Calculated properties

Task: estimate the r²SCAN result for alpha-TeVO4 (P21/c) (+1.5% biaxial strain in the (100) plane).
Answer: largest atomic spin magnetic moment 1.042 μB, total energy per atom referenced to zero strain 3.027 meV/atom and average in-plane stress (tensile positive) 2.818 GPa